Calculated properties

rVV10 run on Ta3MoS7Se (R3m) finished: density of states within about 0.4 eV of the Fermi energy = 0.530 states/eV per atom
r²SCAN run on tetragonal Cu1 Rh4 Zn3 (#139) finished: density of states within about 0.4 eV of the Fermi energy = 1.016 states/eV per atom
GGA-PBEsol run on Mo6BiSe8 (R-3) finished: density of states within about 0.4 eV of the Fermi energy = 0.419 states/eV per atom
HSE run on orthorhombic Au3 Ba2 Sn1 Zn4 (#21), Ag_Zn defect (site 2 of 3), 1 of 12 replaced finished: density of states within about 0.4 eV of the Fermi energy = 0.406 states/eV per atom
r²SCAN-L run on Nb1 S3 Se1 W1, Bi_Se defect in a sheet, 1 of 6 replaced finished: density of states within about 0.4 eV of the Fermi energy = 0.431 states/eV per atom
r²SCAN+rVV10 run on Y4HfN5 (I4/m), B substituting for N (next to 2 Hf and 4 Y), 1 in 15 finished: density of states within about 0.4 eV of the Fermi energy = 0.112 states/eV per atom
SG4 run on CaPd2Ga3 (P6/mmm), neutral Ca interstitial, 36-atom cell finished: density of states within about 0.4 eV of the Fermi energy = 0.427 states/eV per atom
DFT-LDA run on rhombohedral C4 Ti7 V1 (#160), neutral Vac_Ti defect (site 1 of 3), supercell size: 24 atoms finished: density of states within about 0.4 eV of the Fermi energy = 0.701 states/eV per atom
DFT-LDA run on CaZn4Si3 (P4/mmm), As substituting for Si (5-fold site), 8.33% As finished: density of states within about 0.4 eV of the Fermi energy = 0.202 states/eV per atom
r²SCAN+rVV10 run on tetragonal Mg1 Ti1 (#129) finished: density of states within about 0.4 eV of the Fermi energy = 0.614 states/eV per atom
HSE run on monoclinic Ca1 Mg8 Pd4 (#12) finished: density of states within about 0.4 eV of the Fermi energy = 0.365 states/eV per atom
GGA-PBEsol run on AgCu9 (Pmmm), neutral Ag vacancy, 40-atom cell finished: density of states within about 0.4 eV of the Fermi energy = 0.301 states/eV per atom
HSE run on HfTi2VN4 (P4mm) finished: density of states within about 0.4 eV of the Fermi energy = 0.401 states/eV per atom
r²SCAN+rVV10 run on tetragonal ordered Hf0.5Zr0.5Au (#99), neutral V_Au defect (next to 8 Au, 4 Hf and 2 Zr), supercell size: 32 atoms finished: density of states within about 0.4 eV of the Fermi energy = 0.511 states/eV per atom
HISS run on monoclinic Ca2 Pd6 Sb1 (#12), Co_Pd defect (10-fold site), 1 of 24 replaced finished: density of states within about 0.4 eV of the Fermi energy = 0.358 states/eV per atom, spin polarization near EF = 1.20 %, net μ_spin per cell = 2.109 μB, max. atomic spin moment ms = 2.506 μB
MS2 run on Ti6Mo3WRh2 (I4mm) finished: density of states within about 0.4 eV of the Fermi energy = 1.008 states/eV per atom
optB88-vdW run on tetragonal Al5 Hf1 Ni1 (#123) finished: density of states within about 0.4 eV of the Fermi energy = 0.365 states/eV per atom
GGA-PBEsol run on rhombohedral LaCuO3, Sb_Cu defect, 1 of 8 replaced finished: density of states within about 0.4 eV of the Fermi energy = 0.284 states/eV per atom
r²SCAN run on monoclinic Si2 Zr1 (#15) finished: density of states within about 0.4 eV of the Fermi energy = 0.245 states/eV per atom
HSE03 run on orthorhombic Co1 Fe4 Mn2 Ni5 (#25) finished: density of states within about 0.4 eV of the Fermi energy = 0.426 states/eV per atom, spin polarization near EF = -47.78 %, max. atomic spin moment ms = 3.741 μB
HSE12s+SOC run on orthorhombic C2 W1 Y1 (#62) finished: density of states within about 0.4 eV of the Fermi energy = 0.260 states/eV per atom
r²SCAN-L run on SrRu2P2 (I4/mmm), neutral B interstitial, 25-atom cell finished: density of states within about 0.4 eV of the Fermi energy = 0.349 states/eV per atom
HSE run on monoclinic Ge4 Hf2 Ta3 (#14) finished: density of states within about 0.4 eV of the Fermi energy = 0.302 states/eV per atom
r²SCAN+SOC run on Nb4AlC3 (P63/mmc), P substituting for C (site 1 of 2), 4.17% P finished: density of states within about 0.4 eV of the Fermi energy = 0.331 states/eV per atom